Simulation summary

At the r2SCAN level, an additional Na atom in carbon-doped oxide (SiCOH) with one methyl per Si atom (q = +1 e, averaged over the simulation cells) (remark: not checked against measurements; the glass is a bond-switching model) shows an E_m (10 Å, from lowest-energy site) of 0.76 eV. According to r²SCAN+rVV10 on r²SCAN geometries, a single Al impurity in carbon-doped silicon oxide (SiCOH) with 25% CH₂ bridging (q = 0 e, averaged over the simulation cells) (remark: not checked against measurements; the glass is a bond-switching model) has an E_m (10 Å, from lowest-energy site) of 2.34 eV. According to HSE06 on r²SCAN geometries, an Rh atom dissolved interstitially in amorphous HfSiO₄ (q = 0 e, averaged over the simulation cells) (remark: not checked against measurements; a learned potential made the glass; a lower path may be missing) has an E_m (10 Å, from lowest-energy site) of 1.31 eV. According to r²SCAN+rVV10 on r²SCAN geometries, an added ruthenium atom in borosilicate glass with B:Si = 4:15 (q = 0 e, averaged over the simulation cells) (remark: not checked against measurements; the glass is a bond-switching model) has an E_m (10 Å, from lowest-energy site) of 1.15 eV. At the DD-PBE0 on r²SCAN geometries level, an extra Ru atom in organosilicate glass (SiCOH) with CH2 as a quarter of its bridges (charge 0, mean over cells) (remark: not checked against measurements; the glass is a bond-switching model; an electronic state is unsure) shows an E_m (10 Å, from lowest-energy site) of 1.74 eV. At the HSE06 on r²SCAN geometries level, an Sc atom dissolved interstitially in amorphous SiO₂ (q = +1 e, averaged over the simulation cells) (remark: the same calculation in r2SCAN missed its lab check; a learned potential made the glass; an electronic state is unsure; a lower path may be missing) shows an E_m (10 Å, from lowest-energy site) of 3.08 eV. According to r2SCAN, potassium interstitial in methylated silica glass (SiCOH) with two methyls per three silicon atoms (q = +1 e, averaged over the simulation cells) (remark: not checked against measurements; the glass is a bond-switching model) has an E_m (10 Å, from lowest-energy site) of 0.85 eV. According to r²SCAN+rVV10 on r²SCAN geometries, an added molybdenum atom in borosilicate glass with B:Si = 4:15 (q = 0 e, averaged over the simulation cells) (remark: not checked against measurements; the glass is a bond-switching model) has an E_m (10 Å, from lowest-energy site) of 1.83 eV. At the DD-PBE0 on r²SCAN geometries level, lanthanum interstitial in methylated silica glass (SiCOH) with two methyls per three silicon atoms (q = +1 e, averaged over the simulation cells) (remark: not checked against measurements; the glass is a bond-switching model; charge or spin leaves the guest in some cells; a saddle is unconfirmed; a lower path may be missing) shows an E_m (10 Å, from lowest-energy site) of 3.84 eV. At the r²SCAN+rVV10 on r²SCAN geometries level, an extra Na atom in hydrogenated amorphous carbon (a-C:H) with 36% H (charge 0, mean over cells) (remark: not checked against measurements; the glass is a bond-switching model; charge or spin leaves the guest in some cells) shows an E_m (10 Å, from lowest-energy site) of 1.12 eV. At the r²SCAN+rVV10 on r²SCAN geometries level, an K atom dissolved interstitially in amorphous Al₃O₃N (q = +1 e, averaged over the simulation cells) (remark: not checked against measurements; a learned potential made the glass; a lower path may be missing) shows an E_m (10 Å, from lowest-energy site) of 3.76 eV. At the PBEsol on r²SCAN geometries level, amorphous SiO₂ (densified) containing one interstitial Al atom (q = +1 e, averaged over the simulation cells) (remark: not checked against measurements; the glass is a bond-switching model) shows an E_m (10 Å, from lowest-energy site) of 2.21 eV.